Simulation summary

Within DFT (LDA), Al6As2PSb3 [P31m] (remark: doubtful: it includes the strain energy of another functional's geometry) is found to have an Al₂AsSb–Al₂PSb mixing energy (P3m1 endmembers as reference) of -1.149 meV atom⁻¹.